[DFT (r2SCAN)] Cu2ScO4 (I41/a): modulus of rigidity (G) = 77.2 GPa, modulus of elasticity = 204 GPa, Poisson's coefficient ν = 0.32, D_calc = 5.67 g/cm^3, K = 186 GPa, universal elastic anisotropy index = 0.50